ordered Ge$_{0.5}$SiSn$_{0.5}$C (space group I-4m2, No. 119), P atom occupying a Sn lattice site (PSn), 1 in 5 / revTPSS / DOS near E$_F$ (about ±0.4 eV) 0.122 states/eV per atom
scandium niobium boride ScNbB$_2$ (space group Pmn2$_1$, No. 31) / DFT (PBE) / a-axis length 3.163 angstrom / lattice constant b 6.478 angstrom / lattice constant c 4.775 angstrom